First-principles data

With r²SCAN + T-matrix and Boltzmann transport, we obtain for Zr on C's site in C (space group Fd-3m) (neutral, 1e20 defects/cm³) (remark: this method missed its lab check) an average phonon-defect scattering rate at 4 THz due to force-constant changes only of 0.52 ns⁻¹, an average phonon-defect scattering rate at 6 THz due to force-constant changes only of 2.8 ns⁻¹, an average phonon-defect scattering rate at 8 THz due to force-constant changes only of 11 ns⁻¹, an average phonon-defect scattering rate at 12 THz due to force-constant changes only of 190 ns⁻¹, an average phonon-defect scattering rate at 16 THz due to force-constant changes only of 190 ns⁻¹ and an average phonon-defect scattering rate at 24 THz due to force-constant changes only of 140 ns⁻¹. With r²SCAN + T-matrix and Boltzmann transport, we obtain for a Zn interstitial in 3C-carborundum (space group F-43m) (charge +2, no free-carrier scattering, 1e20 defects/cm³) (remark: this method missed its lab check on dopants that give free carriers; the defect's scattering is probably a little low) an average phonon-defect scattering rate at 2 THz due to force-constant changes only of 0.11 ns⁻¹, an average phonon-defect scattering rate at 3 THz due to force-constant changes only of 0.64 ns⁻¹, an average phonon-defect scattering rate at 4 THz due to force-constant changes only of 2.4 ns⁻¹, an average phonon-defect scattering rate at 6 THz due to force-constant changes only of 18 ns⁻¹, an average phonon-defect scattering rate at 8 THz due to force-constant changes only of 84 ns⁻¹ and an average phonon-defect scattering rate at 12 THz due to force-constant changes only of 160 ns⁻¹. Calculations on a P-for-N substitution in β-trisilicon tetranitride (6h N site, charge +1, 1 unpaired electron, no free-carrier scattering, 1e20 defects/cm³) with r²SCAN + T-matrix and Boltzmann transport (remark: this method missed its lab check on dopants that give free carriers; the defect's scattering is probably a little low; leaves out scattering by the defect's spin or reorientation; this method makes the pure crystal's conductivity far too high) yield an average phonon-defect scattering rate at 2 THz due to force-constant changes only of 2.0 ns⁻¹, an average phonon-defect scattering rate at 3 THz due to force-constant changes only of 56 ns⁻¹, an average phonon-defect scattering rate at 4 THz due to force-constant changes only of 180 ns⁻¹, an average phonon-defect scattering rate at 6 THz due to force-constant changes only of 110 ns⁻¹, an average phonon-defect scattering rate at 8 THz due to force-constant changes only of 120 ns⁻¹ and an average phonon-defect scattering rate at 12 THz due to force-constant changes only of 110 ns⁻¹. With PBEsol (partly with r²SCAN force constants) + T-matrix and Boltzmann transport, we obtain for a H interstitial in beta-gallium sesquioxide (charge +1, no free-carrier scattering, 1e20 defects/cm³) (remark: the same calculation in r2SCAN missed its lab check on dopants that give free carriers; the defect's scattering is probably a little low; rough, as an atom is too loosely held to be harmonic) an average phonon-defect scattering rate at 1.5 THz due to force-constant changes only of 1.4 ns⁻¹, an average phonon-defect scattering rate at 2 THz due to force-constant changes only of 41 ns⁻¹, an average phonon-defect scattering rate at 3 THz due to force-constant changes only of 21 ns⁻¹, an average phonon-defect scattering rate at 4 THz due to force-constant changes only of 35 ns⁻¹ and an average phonon-defect scattering rate at 6 THz due to force-constant changes only of 55 ns⁻¹.